Simulation summary

F₆InSbV [P3]; r2SCAN+U+rVV10; volume magnetization μ_0M 0.24 T
CoSeO3·H2O [P21/c]; r2SCAN+U+rVV10; electron effective mass along b 25 mₑ